r²SCAN run on amorphous InGaZnO4 of low density (4.75 g/cm³), O atom (bonded to 1 Ga and 3 Zn; 3.79 Å from the defect) at interstitial H (charge +1; as a hydroxyl; nearest metals In at 2.6 Å, In at 2.6 Å, Zn at 2.8 Å, In at 2.8 Å and Zn at 3.0 Å) (remark: not checked against measurements; a learned potential made the glass; without the cell's charged background, about 0.2 eV higher per unit of positive charge; with the core hole its sign may differ) finished: O 1s binding energy shift without final-state effects, relative to the O average in the defect-free film = 0.41 eV, defect-induced initial-state shift in the O 1s binding energy of the same atom = 0.04 eV